Calculated properties

[r²SCAN+rVV10] germane (GeH4) in Imm2: density = 2.27 g/cc, energy above the lowest-energy combination of other phases = 228 meV atom⁻¹, E_coh = 2.46 eV/atom